Q: What does PBEsol+U+V give for CrTa16Mo7O48 (P-1) (element: Mo)?
A: The mean Hubbard parameter U from linear-response calculations is 4.95 eV, the linear-response inter-site V averaged over the ligands is 1.17 eV and the d-orbital contribution to the valence band maximum from PBEsol+U+V is 79 %.